Calculated properties

According to PBEsol with a finer k-mesh on r2SCAN+rVV10 geometries, an MFM capacitor at V = 0 (film: Pca21 Hf0.5Zr0.5O2 (001), both electrodes: TiN (111) with Ti termination) (8 cation planes thick, ordered alloy, rock-salt TiN strained to fit the film, abrupt single-domain model, polarization counted from cubic fluorite, polarized from bottom to top, with one added H atom between cation planes 5 and 6 from the bottom, one per 79 Å², neutral cell) (remark: not checked against measurements; the film became distorted at an interface) has a formation energy of the added H (relative to H2 at 0 K, uncorrected) of -0.02 eV.